HISS predicts that the arsenic-vacancy pair (As_{N}–Vac_{Ga}) in GaN (total spin moment of 0 μB in the -1 charge state and 1 μB in the -2 charge state) (remark: the same atoms are lower as another defect; one charge is never the lowest (negative U); this method missed its lab check) has a trap level Et − Ev (1-/2-) of 2.69 eV and a trap depth Ec − Et (1-/2-) of 1.36 eV.
RPBE//rev-vdW-DF2 gives WOI3 adsorbed on W(110) (remark: the same calculation in rev-vdW-DF2 missed its lab check on binding energies; some starts fell apart, so it may be short-lived) a free energy of adsorption with harmonic vibrational contributions at 200 °C and 10 Pa of -2.39 eV, a free energy of adsorption with harmonic vibrational contributions at 300 °C and 10 Pa of -2.08 eV and a free energy of adsorption with harmonic vibrational contributions at 400 °C and 10 Pa of -1.76 eV.
optB88-vdW//rev-vdW-DF2 predicts that the reaction 3/2 [RhCl3]2(g) + 17/2 SiH3N(CH3)2(g) → Rh3Si4(s) + 17/2 HN(CH3)2(g) + 9/2 SiCl2(g) + 17/2 H2(g) (remark: this method missed its lab check, putting depositions too far uphill) has an electronic reaction energy ΔEr of -8.08 eV, a reaction free energy at 200 °C with each gas at 1 bar of -14.64 eV, a reaction free energy at 300 °C with each gas at 1 bar of -15.99 eV and a reaction free energy at 400 °C with each gas at 1 bar of -17.34 eV.
transition-state theory on PBE0-D3(BJ)//ωB97M-V gives the gas-phase reaction Cu(hfac)(vtms) + H2 → CuH(vtms) + Hhfac (hfac: hexafluoroacetylacetonato, vtms: vinyltrimethylsilane) (remark: not checked against measurements; the saddle lies below the separated products; oxidative addition wasn't searched) a log10 of the effective first-order rate constant in s⁻¹ for 100 Pa of coreactant at 200 °C of -7.8, a log10 of the effective first-order rate constant in s⁻¹ for 100 Pa of coreactant at 300 °C of -5.7 and a log10 of the effective first-order rate constant in s⁻¹ for 100 Pa of coreactant at 400 °C of -4.3.
DD-r2SCAN gives P on Al's site in alpha-Al2O3 in R-3c (net spin 0 μB at charge +2 and 1 μB at charge +1) (remark: one charge is never the lowest (negative U); the carrier changes its orbital on the way; from an extrapolated curve; such barriers missed their lab check, and real ones can be far lower) a height of the crossing point above the initial-state minimum in the configuration coordinate diagram, electron capture at q = +2 of 0.04 eV.
RPBE//rev-vdW-DF2 gives the reaction Mo(N(CH3)2)* → Mo(CH3NCH2)* + H* on Mo/N-terminated β-Mo2N(001) (remark: the barrier may be too low, as DFT didn't follow the whole path) a barrier height from the adsorbed reactant to the transition state of 0.54 eV.
harmonic transition-state theory on RPBE//rev-vdW-DF2 gives the reaction Ta((CH3)3CN)(N(CH3)2)3* + H* → Ta((CH3)3CN)(N(CH3)2)2* + HN(CH3)2* on Si-terminated TaSi2(10-12) (remark: the saddle is only one stage's, and another may be higher; DFT didn't follow the whole path) a log10 of the forward reaction rate per site in s⁻¹ at unit coverages and 200 °C of 2.0, a log10 of the forward reaction rate per site in s⁻¹ at unit coverages and 300 °C of 4.1, a log10 of the forward reaction rate per site in s⁻¹ at unit coverages and 400 °C of 5.6 and a common logarithm of the rate constant of the back reaction in s⁻¹ per site, at 300 °C and unit coverages of -3.9.
RPBE//rev-vdW-DF2 predicts that the reaction AlH2I* → AlHI* + H* on Al/Ir-terminated IrAl(110) (remark: a bond is so stretched that an adsorbate may be little more than its pieces) has a barrier height from the adsorbed reactant to the transition state of 0.10 eV.